We ran RPBE + dilute-defect thermodynamics with r2SCAN vibrations on Hf on Al's site paired with interstitial Al in HfAl (Cmcm) (lowest such form found) (remark: not checked against measurements) and found that its log10 of the equilibrium defect concentration per lattice site at 400 °C in the stoichiometric crystal is -25.9, its lg cd at thermal equilibrium, 400 °C, +0.2 at.% Al off stoichiometry, cd per lattice site is -28.8 and its lg cd at thermal equilibrium, 400 °C, +0.2 at.% Hf off stoichiometry, cd per lattice site is -23.0.

We ran HSE06 ΔSCF on r2SCAN+rVV10 geometries on a Cl atom (bonded to Nb; Cl-Nb 2.33 Å; one of 4 alike) of intact adsorbed NbCl5 on dimerized Si(100) (2×1) with a monolayer of H, one on each dimer atom (coverage 0.85 per nm²) (remark: not checked against measurements; less sure, as electrons probably drifted into a level that the hole pulls down) and found that its Cl 2p3/2 BE relative to that of Cl bound to Nb in NbCl₅ vapor (2.27 Å from the adjacent heavy atom) is -2.40 eV.

We ran RPBE//rev-vdW-DF2 on MoO2Cl2 adsorbed on Mo(110) precovered with 10.7 O per nm² (1.12 nm² cell) (remark: the same calculation in rev-vdW-DF2 missed its lab check on clean surfaces; the layer rearranges into a higher form than its reference, and a lower one may exist; an adsorbed state may be short-lived; it may split as it lands; the layer has a lower arrangement that the search missed) and found that its adsorption energy ΔE_ads (exothermic negative) is -0.52 eV and its ΔE_ads relative to the clean surface (positive = weaker adsorption) is 2.36 eV.

We ran LC-ωPBE-D3(BJ)/SMD//B3LYP-D4 on the aqueous cleavage of the Ge-S bond of GeH2(OH)-SGeH3 (a cluster model of GeS2) by HBr (3 further explicit waters, etchant at 1 mol/L, its parts already together, direct path with no adduct) (remark: this method missed its lab check) and found that its ΔG of the reactant complex vs. separated reactants (25 °C) is 10.1 kJ/mol, its free energy of activation (ΔG‡) measured from the separate reactants for Ge-S bond rupture accompanied by Ge-Br bond formation and hydrogen transfer at 25 °C is 72.4 kJ/mol and its Gibbs free energy change from the separated reactants to the product complex at 25 °C is 34.4 kJ/mol.